substitutional chlorine impurity (Cl_O) in an amorphous oxide of In and Zn in the atomic ratio 1:5, at an O site originally bonded to Zn at 1.94 Å, Zn at 1.94 Å, Zn at 2.03 Å, Zn at 2.14 Å, Fermi level at the conduction band minimum, against ½Cl2 and ½O2 by HSE06 (relaxed in HSE06) (remark: a learned potential made the glass; not checked against measurements; one site in one model; includes a lasting rearrangement of the glass) => formation energy in charge state -1 3.29 eV
CH3CH(CH2)OH on Rh(111) by r²SCAN+rVV10//rev-vdW-DF2 (remark: the same calculation in rev-vdW-DF2 missed its lab check; the slab's lower magnetic state isn't used) => E_form (ref. CH4(g), H2O(g), H2(g)) 1.88 eV
SiF adsorbed on Si-terminated NbSi2(10-12) by optB88-vdW//rev-vdW-DF2 (remark: the same calculation in rev-vdW-DF2 missed its lab check) => E_form (ref. HF(g), SiH4(g), H2(g)) -1.78 eV
F_i in a melt-quenched a-InGaZnO4 model, dT/dt = -3 K/ps during the quench, at a site where it rests at charge -1 as a fluoride ion, with F bonded to Zn at 1.89 Å, Ga at 2.09 Å, Fermi level at the conduction band minimum, against ½F2 by HSE06 (relaxed in HSE06) (remark: a learned potential made the glass; not checked against measurements; one site in one model; includes a lasting rearrangement of the glass) => formation energy in charge state -1 -2.73 eV
CNC(CH2)NC* on N-precovered Ru(0001), 3.9 N nm⁻², 1.02 nm² cell by r²SCAN+rVV10//rev-vdW-DF2 (remark: the same calculation in rev-vdW-DF2 missed its lab check on clean surfaces; the layer rearranges into a higher form than its reference, and a lower one may exist; the search may have missed a lower arrangement of the layer) => E_form (ref. CH4(g), NH3(g), H2(g)) 7.07 eV, adsorption energy difference from the bare surface (positive if weaker) 1.23 eV
CCHCHCHCHC adsorbed on Ir(111) by r²SCAN+rVV10//rev-vdW-DF2 (remark: the same calculation in rev-vdW-DF2 missed its lab check) => energy of formation from CH4(g) and H2(g) 5.76 eV
OSiO(ads) on Al3Ta(110) with Al termination by r²SCAN+rVV10//rev-vdW-DF2 (remark: the same calculation in rev-vdW-DF2 missed its lab check) => E_form (ref. H2O(g), SiH4(g), H2(g)) -3.13 eV
SiH2SiH2(ads) on Mo3Si(110) with Si termination by rev-vdW-DF2 (remark: this method missed its lab check) => energy of formation from SiH4(g) and H2(g) -1.85 eV
atomic C on Ni(111) by r²SCAN+rVV10//rev-vdW-DF2 (remark: the same calculation in rev-vdW-DF2 missed its lab check) => energy of formation from CH4(g) and H2(g) 2.24 eV
CHNH adsorbed on the Co/Si termination of CoSi(100) by r²SCAN+rVV10//rev-vdW-DF2 (remark: the same calculation in rev-vdW-DF2 missed its lab check; the slab's lower magnetic state isn't used) => E_form (ref. CH4(g), NH3(g), H2(g)) 1.31 eV
SiBrCH3 adsorbed on Si-terminated TaSi2(10-12) by rev-vdW-DF2 (remark: this method missed its lab check) => energy of formation from CH4(g), SiH4(g), HBr(g) and H2(g) -1.27 eV
SiH3SiH2/NiSi(111) (Ni/Si termination, acac precoverage 1.9 × 10¹⁴ cm⁻²), 1.54 nm² cell, acac: acetylacetonate by optB88-vdW//rev-vdW-DF2 (remark: the same calculation in rev-vdW-DF2 missed its lab check on clean surfaces) => energy of formation from SiH4(g) and H2(g) -0.82 eV